NaBrF2 [P63/mmc], on the lattice of NaClF2
functional: TPSS
calculated bandgap energy: 1.95 eV